Simulation summary

RhF6* + H* → RhF5* + HF* over Rh(111) at an H precoverage of 9.9 per nm², slab area 1.01 × 10⁻¹⁴ cm² per cell by rev-vdW-DF2 (remark: this method missed its lab check on clean surfaces' barriers; the barrier may be too low, as DFT didn't follow the whole path; DFT didn't follow the whole path) => activation barrier from the separately adsorbed reactants 0.83 eV